Simulation summary

Ba2GaBi5 (I4mm), Pb substituting for Bi (12-fold site), 1 in 20 | PBEsol (remark: doubtful) | substitutional energy 0.03 eV
pyrite platinum diphosphide, As incorporated on the P sublattice, 1 out of 32 | PET-OMat-S (machine-learned potential) | substitutional energy 0.46 eV
trigonal Al2 C2 Hf3 Nb1 (P3m1, #156), Ge incorporated on the Al sublattice (next to 6 Al, 3 Hf and 3 Nb), 1 out of 8 | r²SCAN+SOC | substitutional energy -0.30 eV
trigonal Cu2 Mg3 P4 Zn2 (P$\bar{3}$m1, #164), Au incorporated on the Zn sublattice, 1 out of 8 | r2SCAN | substitutional energy 0.57 eV
Ga7P2As2Sb3 (P1), Zn substituting for Ga (next to 4 Sb), 1 in 14 | PBEsol | substitutional energy 0.35 eV
monoclinic Ag2 Ir1 Zn5 (C2/m, #12), Pt incorporated on the Ir sublattice, 1 out of 4 | PBEsol | substitutional energy -0.61 eV
cubic barium metastannate, Zn incorporated on the Sn sublattice, 1 out of 8 | r2SCAN | substitutional energy 4.79 eV
monoclinic Pd3 Ti2 (C2/m, #12), Cd incorporated on the Ti sublattice, 1 out of 12 | PET-OMat-S (machine-learned potential) | substitutional energy 0.56 eV
CdCN2 (R-3m), Sn substituting for Cd, 1 in 8 | r²SCAN+D3(BJ) | substitutional energy 1.20 eV
rhombohedral Al2 Cu1 Sr1 (R$\bar{3}$m, #166), Eu incorporated on the Sr sublattice, 1 out of 8 | r2SCAN (remark: doubtful) | substitutional energy -0.31 eV
α-molybdenum(IV) telluride, Ge incorporated on the Mo sublattice, 1 out of 8 | PET-OMat-S (machine-learned potential) (remark: doubtful: it includes the strain energy of another functional's geometry) | substitutional energy 2.79 eV
orthorhombic Mg1 Pt4 Sc1 Si2 (Amm2, #38), Au incorporated on the Pt sublattice (site 2 of 2), 1 out of 12 | PET-MAD-S 1.6 (machine-learned potential) | substitutional energy 1.03 eV